Computed values

Hf₂TaC₂N (I4mm)
functional: PET-OMAD-S (machine-learned potential)
bulk modulus: 261 GPa

KNa₃H₂O₂Cl₂ (Pm)
functional: PBEsol
bulk modulus: 23 GPa

Ca3AgSn2 (P4/mmm)
functional: PBEsol
bulk modulus: 43 GPa

YNi₃Si₂ (Cmmm)
functional: PBEsol
bulk modulus: 169 GPa